Computed values

r2SCAN+rVV10 gives Zn0.67Mg0.33O (wurtzite), Y content 12.5% of cation sites, compensating cation vacancies 6.25% of cation sites (stress-free, Zn23Mg16Y6O48 SQS supercell, one configuration) (remark: this method missed its lab check) an optical permittivity perpendicular to c of 3.58 and an optical permittivity along c of 3.61.

r²SCAN gives wurtzite Al0.67Sc0.33N with Gd on 4.17% of the cation sites (stress-free, one quasi-random Al30Sc16Gd2N48 cell) (remark: the same calculation in r2SCAN+rVV10 missed its lab check) an optical permittivity perpendicular to c of 5.11 and an optical permittivity along c of 5.31.

HSE gives wurtzite GaN with Li on 12.5% of the cation sites and Hf on 25% of the cation sites (stress-free, one quasi-random Ga30Hf12Li6N48 cell) (remark: the same calculation in r2SCAN+rVV10 missed its lab check) an optical permittivity perpendicular to c of 5.37 and an optical permittivity along c of 5.64.

HSE predicts that wurtzite Al0.75Sc0.25N with Zn on 2.08% of the cation sites and O on 2.08% of the anion sites (stress-free, one quasi-random Al35Sc12ZnN47O cell) (remark: the same calculation in r2SCAN+rVV10 missed its lab check) has an optical permittivity perpendicular to c of 4.60 and an optical permittivity along c of 4.78.

r2SCAN+rVV10 predicts that w-GaN:Lu with Lu at 50% of cation sites (stress-free, Ga24Lu24N48 SQS supercell, one configuration) (remark: this method missed its lab check) has an optical permittivity perpendicular to c of 5.89 and an optical permittivity along c of 6.11.

GGA-PBEsol predicts that zinc- and tin-codoped wurtzite GaN, with 4.17% and 4.17% of cation sites occupied, respectively (stress-free, Ga44Zn2Sn2N48 SQS supercell, one configuration) (remark: the same calculation in r2SCAN+rVV10 missed its lab check) has an optical permittivity perpendicular to c of 6.04 and an optical permittivity along c of 6.25.

HSE gives wurtzite Al0.75Sc0.25N carrying Be on the cation sublattice at 2.08% site occupancy and O on the anion sublattice at 2.08% site occupancy (stress-free, Al35Sc12BeN47O SQS supercell, one configuration) (remark: the same calculation in r2SCAN+rVV10 missed its lab check) an optical permittivity perpendicular to c of 4.55 and an optical permittivity along c of 4.77.

GGA-PBEsol predicts that w-Zn0.67Mg0.33O:Ca with Ca at 8.33% of cation sites (stress-free, Zn28Mg16Ca4O48 SQS supercell, one configuration) (remark: the same calculation in r2SCAN+rVV10 missed its lab check) has an optical permittivity perpendicular to c of 3.97 and an optical permittivity along c of 4.05.

DFT-LDA predicts that wurtzite AlN with Be on 16.7% of the cation sites and Ti on 16.7% of the cation sites (stress-free, one quasi-random Al32Be8Ti8N48 cell) (remark: the same calculation in r2SCAN+rVV10 missed its lab check) has an optical permittivity perpendicular to c of 5.49 and an optical permittivity along c of 5.91.

r²SCAN gives wurtzite Al0.67Sc0.33N with 2.08% of the anions replaced by P (stress-free, Al32Sc16PN47 SQS supercell, one configuration) (remark: the same calculation in r2SCAN+rVV10 missed its lab check) an optical permittivity perpendicular to c of 5.05 and an optical permittivity along c of 5.33.

r2SCAN+rVV10 gives wurtzite Al0.75Sc0.25N with Mg on 4.17% of the cation sites and Hf on 4.17% of the cation sites (stress-free, one quasi-random Al32Sc12Hf2Mg2N48 cell) (remark: this method missed its lab check) an optical permittivity perpendicular to c of 4.92 and an optical permittivity along c of 5.16.

r²SCAN predicts that magnesium- and vanadium-codoped wurtzite AlN, with 16.7% and 8.33% of cation sites occupied, respectively (stress-free, Al36Mg8V4N48 SQS supercell, one configuration) (remark: the same calculation in r2SCAN+rVV10 missed its lab check) has an optical permittivity perpendicular to c of 4.87 and an optical permittivity along c of 5.13.

DFT-LDA predicts that boron- and lutetium-codoped wurtzite AlN, with 8.33% and 8.33% of cation sites occupied, respectively (stress-free, Al40B4Lu4N48 SQS supercell, one configuration) (remark: the same calculation in r2SCAN+rVV10 missed its lab check) has an optical permittivity perpendicular to c of 4.87 and an optical permittivity along c of 5.01.

HSE predicts that wurtzite AlN with B on 8.33% of the cation sites and La on 8.33% of the cation sites (stress-free, one quasi-random Al40B4La4N48 cell) (remark: the same calculation in r2SCAN+rVV10 missed its lab check) has an optical permittivity perpendicular to c of 4.64 and an optical permittivity along c of 4.71.

r²SCAN predicts that calcium- and hafnium-codoped wurtzite AlN, with 16.7% and 16.7% of cation sites occupied, respectively ((0001) film, εxx = εyy = -1%, single SQS cell (Al32Ca8Hf8N48)) (remark: the same calculation in r2SCAN+rVV10 missed its lab check) has an optical permittivity perpendicular to c of 4.92 and an optical permittivity along c of 5.08.

r²SCAN gives magnesium- and hafnium-codoped wurtzite AlN, with 25% and 25% of cation sites occupied, respectively (stress-free, Al24Mg12Hf12N48 SQS supercell, one configuration) (remark: the same calculation in r2SCAN+rVV10 missed its lab check) an optical permittivity perpendicular to c of 4.96 and an optical permittivity along c of 5.25.

GGA-PBEsol gives beryllium- and silicon-codoped wurtzite GaN, with 8.33% and 8.33% of cation sites occupied, respectively (stress-free, Ga40Be4Si4N48 SQS supercell, one configuration) (remark: the same calculation in r2SCAN+rVV10 missed its lab check) an optical permittivity perpendicular to c of 5.66 and an optical permittivity along c of 5.87.

HSE predicts that ZnO (wurtzite), Hf content 2.08% of cation sites, compensating cation vacancies 2.08% of cation sites (stress-free, Zn46HfO48 SQS supercell, one configuration) (remark: the same calculation in r2SCAN+rVV10 missed its lab check) has an optical permittivity perpendicular to c of 3.69 and an optical permittivity along c of 3.75.

DFT-LDA gives zinc- and titanium-codoped wurtzite GaN, with 8.33% and 8.33% of cation sites occupied, respectively ((0001) film, εxx = εyy = +2%, single SQS cell (Ga40Zn4Ti4N48)) (remark: the same calculation in r2SCAN+rVV10 missed its lab check) an optical permittivity perpendicular to c of 6.29 and an optical permittivity along c of 6.56.

r²SCAN predicts that wurtzite GaN with Be on 12.5% of the cation sites and Sn on 12.5% of the cation sites (stress-free, one quasi-random Ga36Be6Sn6N48 cell) (remark: the same calculation in r2SCAN+rVV10 missed its lab check) has an optical permittivity perpendicular to c of 5.65 and an optical permittivity along c of 5.88.

GGA-PBEsol gives w-GaN:La with La at 33.3% of cation sites ((0001) film, εxx = εyy = -1%, single SQS cell (Ga32La16N48)) (remark: the same calculation in r2SCAN+rVV10 missed its lab check) an optical permittivity perpendicular to c of 7.60 and an optical permittivity along c of 7.64.

GGA-PBEsol predicts that w-AlN:Sc with Sc at 25% of cation sites ((0001) film, εxx = εyy = 0%, single SQS cell (Al36Sc12N48)) (remark: the same calculation in r2SCAN+rVV10 missed its lab check) has an optical permittivity perpendicular to c of 5.20 and an optical permittivity along c of 5.48.

HSE predicts that strontium- and tin-codoped wurtzite AlN, with 8.33% and 8.33% of cation sites occupied, respectively (stress-free, Al40Sr4Sn4N48 SQS supercell, one configuration) (remark: the same calculation in r2SCAN+rVV10 missed its lab check) has an optical permittivity perpendicular to c of 4.51 and an optical permittivity along c of 4.67.

DFT-LDA predicts that wurtzite GaN with Ca on 8.33% of the cation sites and Hf on 8.33% of the cation sites ((0001) film at -2% biaxial strain, one quasi-random Ga40Ca4Hf4N48 cell) (remark: the same calculation in r2SCAN+rVV10 missed its lab check) has an optical permittivity perpendicular to c of 5.91 and an optical permittivity along c of 6.22.

HSE gives wurtzite AlN carrying Si on the cation sublattice at 4.17% site occupancy and C on the anion sublattice at 4.17% site occupancy (stress-free, Al46Si2C2N46 SQS supercell, one configuration) (remark: the same calculation in r2SCAN+rVV10 missed its lab check) an optical permittivity perpendicular to c of 4.22 and an optical permittivity along c of 4.41.

r²SCAN predicts that the wurtzite polymorph of GaN ((0001) film, εxx = εyy = -1%) (remark: the same calculation in r2SCAN+rVV10 missed its lab check) has an optical permittivity perpendicular to c of 5.29 and an optical permittivity along c of 5.54.

r²SCAN gives zinc- and hafnium-codoped wurtzite AlN, with 4.17% and 4.17% of cation sites occupied, respectively (stress-free, Al44Zn2Hf2N48 SQS supercell, one configuration) (remark: the same calculation in r2SCAN+rVV10 missed its lab check) an optical permittivity perpendicular to c of 4.37 and an optical permittivity along c of 4.59.

r²SCAN predicts that wurtzite AlN with Li on 8.33% of the cation sites and Hf on 16.7% of the cation sites (stress-free, one quasi-random Al36Hf8Li4N48 cell) (remark: the same calculation in r2SCAN+rVV10 missed its lab check) has an optical permittivity perpendicular to c of 4.74 and an optical permittivity along c of 4.97.

r2SCAN+rVV10 gives calcium- and titanium-codoped wurtzite GaN, with 16.7% and 16.7% of cation sites occupied, respectively ((0001) film, εxx = εyy = +2%, single SQS cell (Ga32Ca8Ti8N48)) (remark: this method missed its lab check) an optical permittivity perpendicular to c of 6.14 and an optical permittivity along c of 6.21.

DFT-LDA gives wurtzite AlN with Li on 4.17% of the cation sites and Ta on 4.17% of the cation sites (stress-free, one quasi-random Al44Li2Ta2N48 cell) (remark: the same calculation in r2SCAN+rVV10 missed its lab check) an optical permittivity perpendicular to c of 4.68 and an optical permittivity along c of 4.98.

GGA-PBEsol gives w-Al0.67Sc0.33N:Lu with Lu at 2.08% of cation sites (stress-free, Al31Sc16LuN48 SQS supercell, one configuration) (remark: the same calculation in r2SCAN+rVV10 missed its lab check) an optical permittivity perpendicular to c of 5.47 and an optical permittivity along c of 5.77.

r²SCAN predicts that w-ZnO:Mg with Mg at 16.7% of cation sites ((0001) film, εxx = εyy = -1%, single SQS cell (Zn40Mg8O48)) (remark: the same calculation in r2SCAN+rVV10 missed its lab check) has an optical permittivity perpendicular to c of 3.92 and an optical permittivity along c of 4.02.